bare TiN(100) versus amorphous SiO2 with 4.1 OH per nm², initial uptake of Mo(C6H6)2 after the inhibitor acetic acid (100 Pa; a layer with a one-molecule gap in each cell wherever it stays), p_precursor = 10 Pa; transition-state theory on rev-vdW-DF2//r2SCAN+rVV10 (no better than guessing on published processes) (remark: this method missed its lab check on sticking probabilities; first steps on ideal surfaces, not a film's selectivity; one patch of a glass that a learned potential made; the slab has a lower form; this approach missed its lab check on selectivity; uptake on SiO2 is rough; uptake on TiN(100) is rough); orders of magnitude in uptake-rate ratio, TiN(100) over SiO2, at 150 °C: -17.5